We ran harmonic transition-state theory on RPBE//rev-vdW-DF2 on the reaction SiH3SiHSiH3* → SiH3SiH* + SiH3* on Si-terminated CoSi2(111) (remark: a bond is so stretched that an adsorbate may be little more than its pieces; the saddle has no imaginary mode on a rigid slab) and found that its log10(k_1/s⁻¹), forward step, T = 200 °C is 10.4, its log10(k_1/s⁻¹), forward step, T = 300 °C is 10.7 and its log10(k_1/s⁻¹), forward step, T = 400 °C is 11.0. We ran DFT-r2SCAN on an O atom (bonded to 1 In, 1 Ga and 1 Zn; to 2 In and 1 Ga without the defect; 3.16 Å from the defect) at interstitial H (charge -1; as H on metal; nearest metals Ga at 1.6 Å, Zn at 2.1 Å, In at 3.1 Å, Zn at 3.2 Å and In at 3.3 Å) in In-Ga-Zn oxide (amorphous, 3:1:2 metal atomic ratio) (remark: such values missed their lab check; a learned potential made the glass; usually not the lowest form at this charge; includes a lasting rearrangement of the glass) and found that its nuclear quadrupole coupling constant C_Q of ¹⁷O is -3.94 MHz and its quadrupole asymmetry parameter η is 0.30. We ran rev-vdW-DF2//r2SCAN+rVV10 on the reaction O-H* + HfCp2Me2 → O-Hf(C5H5)2Me* + CH4 (HfCp2Me2 = bis(cyclopentadienyl)dimethylhafnium) on hydroxylated monoclinic ZrO2(-111), with 4.5 bridging OH per nm² (1.33 nm² cell) (remark: r2SCAN+rVV10 missed its lab check on barriers) and found that its ΔE‡ relative to the separated reactants is -0.45 eV. When S on P's site in zinc-blende GaP in F-43m (charge +1, no free-carrier scattering, 1e20 defects/cm³) is calculated with PBEsol (partly with r2SCAN force constants) + T-matrix and Boltzmann transport (remark: the same calculation in r2SCAN missed its lab check on dopants that give free carriers), the ⟨τ_ph-def⁻¹⟩ at 0.5 THz (mass difference only) is 2.7e-06 ns⁻¹, the ⟨τ_ph-def⁻¹⟩ at 1 THz (mass difference only) is 4.7e-05 ns⁻¹, the ⟨τ_ph-def⁻¹⟩ at 1.5 THz (mass difference only) is 0.00029 ns⁻¹, the ⟨τ_ph-def⁻¹⟩ at 2 THz (mass difference only) is 0.0014 ns⁻¹ and the ⟨τ_ph-def⁻¹⟩ at 3 THz (mass difference only) is 0.011 ns⁻¹. When Re lattice-matched in-plane to an Au(110) substrate is calculated with rev-vdW-DF2 (remark: the same calculation in r2SCAN+rVV10 missed its lab check on wetting), the layer 3 addition energy per atom, relative to the equilibrium bulk metal is -0.14 eV. We ran a collision-limit estimate on ωB97M(2)//PBE0-D3(BJ) on the gas-phase reaction InCl2(OMe) → InCl(OMe) + Cl (remark: not checked against measurements) and found that its maximum possible log10 k∞ at 200 °C, k∞ in s⁻¹ is -23.5, its maximum possible log10 k∞ at 300 °C, k∞ in s⁻¹ is -16.4 and its maximum possible log10 k∞ at 400 °C, k∞ in s⁻¹ is -11.5. We ran r2SCAN+rVV10 on the reaction Y-O + H2O → Y-OH + H-O of one molecule with one Y-O bond in Y2Si2O7 in non-crystalline form (avg. over 3 typical bond sites) (remark: this method missed its lab check on reaction energies; a learned potential made the glass; the search is unsure in glasses with a metal; many such bonds gave no path; at some sites the attacked bond doesn't fully break) and found that its energy change on reaction, starting from the free gas and the gas-free glass (negative when favoured) is 0.03 eV. We ran scalar-relativistic LDA on the Br–Tc pair (neutral atoms, isolated) (lowest-energy electronic solution found, vs. two non-interacting atoms) (remark: not checked against measurements) and found that its two-body interaction energy at 1.3 Å separation is 43.18 eV, its two-body interaction energy at 1.4 Å separation is 26.38 eV, its two-body interaction energy at 1.5 Å separation is 15.61 eV, its two-body interaction energy at 1.6 Å separation is 8.316 eV, its two-body interaction energy at 1.8 Å separation is 0.098 eV and its two-body interaction energy at 2 Å separation is -3.142 eV. We ran LAK on r2SCAN geometries on an In atom (bonded to 6 O; 3.46 Å from the defect) at an O vacancy holding one H (charge +1; as H on metal; the missing O was bonded to 3 In; nearest metals In at 1.8 Å, In at 2.1 Å, In at 3.5 Å, In at 3.6 Å and In at 3.6 Å) in a-In-Zn-O (cation ratio In:Zn = 2:1) (remark: such values missed their lab check, which had only other elements; a learned potential made the glass; includes a lasting rearrangement of the glass) and found that its QCC C_Q for In-115 is -251 MHz. When a gold atom occupying a zinc lattice site (Au_Zn) in B4 ZnO (q = -1, Au displaced from the lattice site after relaxation) is calculated with DFT-r2SCAN, the on-site force constant of Au along the softest direction is 4.6 eV/Å², the middle eigenvalue of the on-site force-constant matrix of Au is 7.6 eV/Å² and the on-site force constant of Au along the stiffest direction is 22.1 eV/Å². We ran rev-vdW-DF2 on CNC(CH2)NC adsorbed on Ru(0001) precovered with 9.8 O per nm² (1.02 nm² cell) and found that its net adsorbate charge (Bader partitioning of the electron density) is -0.39 e, its Δφ on adsorption is -0.90 eV and its highest unscaled harmonic adsorbate frequency ω_max is 3205 cm-1. When an O vacancy holding one H in amorphous Ga-Zn oxide (Ga:Zn = 1:5) (mean over sites) is calculated with HISS + transition-state theory with r2SCAN prefactors (remark: a learned potential made the glass; not checked against measurements), the lg(k/s⁻¹) for the lowest-barrier H jump from metal to metal at 100 °C in charge state +1 is -7.6, the lg(k/s⁻¹) for the lowest-barrier H jump from metal to metal at 250 °C in charge state +1 is -1.5 and the lg(k/s⁻¹) for the lowest-barrier H jump from metal to metal at 400 °C in charge state +1 is 1.8.